Calculations on MgIn2GeN4 in I-42m with r²SCAN yield a cell volume per atom of 13.6 Å^3/atom.